First-principles data

regular Si-Si bond with an added H atom near the SiO2/Si0.75Ge0.25(001) interface, Si0.75Ge0.25 strained to Si, Si0.75Ge0.25 side of interface 1, d = 1.5 Å; r2SCAN meta-GGA (remark: one site in one model; the passivant doesn't stay bonded at the defect; the defect moves or rebonds away from this site; this method missed its lab check); Ge–H bond length in charge state 0 1.588 Å; harmonic wavenumber of the Ge-H stretching vibration for charge state 0 1581 cm⁻¹; harmonic Ge–D stretching frequency, charge state 0 1126 cm⁻¹
dissociative electron capture by gaseous MoF5(NiPr2) to give MoF4(NiPr2) + F⁻; PBE0-D3(BJ)//ωB97X-D3(BJ) (remark: not checked against measurements); thermodynamic threshold (T = 0 K) 0.00 eV
substitutionally doped 2H-MoSe2 (P63/mmc, Sb on Se, site fraction 6.25%, N_Sb = 2.0×10²¹ cm⁻³), layered bulk, periodic dopants (q = 0), undoped r2SCAN+rVV10 cell, w/o SOC; r2SCAN on r2SCAN+rVV10 geometries (remark: the same calculation in HSE06 missed its lab check); optical effective mass along c of the undoped host in the rigid-band approximation at the same hole concentration 1.53 m₀; optical effective mass in the plane normal to c of the pure host with the Fermi level rigidly shifted to give the same hole density 0.905 m₀
HfZrO4 (Pc), Sr on Hf's site next to W on Hf's site, an ordered alloy, in its lowest form at each charge; HSE06 hybrid DFT (remark: not checked against measurements); relaxation volume in charge state -1 with the Fermi level at the valence band maximum 9.9 Å^3; relaxation volume at charge -1, Fermi level at the bottom of the conduction band 8.2 Å^3
H2O adsorbed on Ru(10-15) precovered with 1.2 dmbd per nm², 1.69 nm² cell, dmbd: 2,3-dimethylbutadiene; r2SCAN+rVV10//rev-vdW-DF2 (remark: the same calculation in rev-vdW-DF2 missed its lab check on clean surfaces); Ead (negative = bound) -0.96 eV
transition state of the gas-phase ligand exchange Ni(Me-amd)2 + AlH3 → NiH(Me-amd) + AlH2(Me-amd), triplet path, step 2 of 2; Me-amd: N,N'-dimethylacetamidinate; ωB97X-D3(BJ); distance between the Ni and N atoms whose bond is broken in the reaction 2.25 Å; MBO(Ni–N) for the bond broken during the reaction 0.22; distance between the Al and H atoms whose bond is broken in the reaction 1.76 Å; MBO(Al–H) for the bond broken during the reaction 0.59; Ni–H separation for the bond created by the reaction 1.71 Å; nickel-hydrogen bond order from Mayer analysis for the bond that the reaction forms 0.39
Ir (#225), randomly distributed substitutional Hf on Ir sites, c = 12.0/100 per lattice site, no phonons, direction-averaged; LDA + Kubo-Greenwood on PBEsol geometries (remark: spin-orbit coupling, which is left out, would probably raise it); electrical resistivity in the T → 0 limit 44.3 μΩ cm; concentration-normalised residual resistivity of the defects 3.7 μΩ cm per % of sites
C diffusion in bulk Mo; RPBE+D4 (remark: the same calculation in r2SCAN missed its lab check); E(substitutional C) − E(most stable C state there) 1.55 eV; energy of the C interstitial relative to the lowest-energy C configuration there 0.00 eV
interstitial oxygen near the interface between amorphous HfO2 and the underlying amorphous Al2O3, in a-HfO2 1.8 Å from interface 1, nearest neighbours 2 Al + 1 O when q = +2, 4 Al when q = -2, EF set at the a-HfO2 valence-band edge, reference O2 molecules; r2SCAN meta-GGA (remark: one site in one model; its depth differs with its charge; not checked against measurements); defect formation energy in charge state +1 0.94 eV
Zn on Ti's site in amorphous TiSi, mean over sites; PBEsol on r2SCAN geometries (remark: not checked against measurements; a learned potential made the glass; some hops differ from the host atom's; only 1 site gave a value; sites were chosen for an easy hop of the host's atom); Eb(solute–V_Ti), neighbouring pair, positive for attraction -0.30 eV; relative activation energy for vacancy hopping vs Ti (barrier difference less binding) -0.32 eV
AlN, (Li_Al–Ga_Al) defect complex, charge 0, spin 1, about Cs symmetry, nucleus: Al with 4 N at 1.87 to 1.91 Å, 4.62 Å from the atom with the most spin, mean of 2 alike; HSE06 hybrid DFT (remark: the isotropic part lacks core polarization); ²⁷Al isotropic hyperfine coupling constant -13.3 MHz; ²⁷Al anisotropic hyperfine constant b (A∥ = a + 2b) 0.56 MHz
aqueous reaction H3PO4 + Sc(OH)2(NHScCl2(H2O))(H2O) → ScCl2(OP(O)(OH)2)(H2O) + Sc(OH)2(NH2)(H2O), undissociated solutes at 1 mol L⁻¹ in pure water, no explicit solvent molecules; LC-ωPBE-D3(BJ)/SMD//B3LYP-D4 (remark: checked against only a few measurements); ΔrG(25 °C) -74.7 kJ/mol
NH2/NH-terminated β-Si3N4(0001) (6.0 NH2/nm², 6.0 NH/nm²), etch step (*N)2(*NH)SiBr + HF(g) + H2O(g) → (*N)2SiBrF···*NH2 + H2O(g) (HF adding across the Si-N back bond (to *NH), with H2O as the proton's relay), lateral cell size: 1.50 nm²; HSE06-D3(BJ)//r2SCAN+rVV10 (remark: not checked against measurements; a proton is already shared or passed in the adsorbed state); total adsorption energy of the two co-adsorbed reactants (negative for exothermic adsorption) -1.34 eV
Zn_3 cluster on the clean InP(110) surface, lowest-energy isomer identified, without surface reaction; rev-vdW-DF2 (remark: the same calculation in r2SCAN+rVV10 missed its lab check; may include a change of the surface itself); energy per metal atom referenced to the bulk phase of the metal 0.32 eV; average binding energy per atom of the supported cluster, free-atom reference (positive = bound) 0.79 eV
cubic O3Y2 (#206), (V_O–Si_Y) defect complex, charge 0, spin 1/2, on the Y site with 6 O at a mean 2.28 Å, about C1 symmetry, nucleus: Y with 5 O at 2.17 to 2.33 Å, 3.95 Å from the atom with the most spin; DD-PBE0 on HSE06 geometries (remark: this charge is never the stable one; the isotropic part lacks core polarization); ⁸⁹Y isotropic hyperfine coupling constant -19.5 MHz; axial component b of the ⁸⁹Y hyperfine tensor (where A∥ = a + 2b) -2.17 MHz
a single Ru adatom on Pt(111) under 3% of biaxial tension; DFT (PBEsol); dTS(ad–Pt), shortest, lowest-barrier hop 2.37 Å; adatom height at the transition state of the easiest hop, relative to the clean surface's outermost atom 1.62 Å; QTAIM (Bader) charge at the saddle point of the lowest-barrier hop 0.41 e; adatom local spin magnetic moment, magnitude, by Hirshfeld analysis at the saddle of the minimum-barrier hop 2.18 μ_B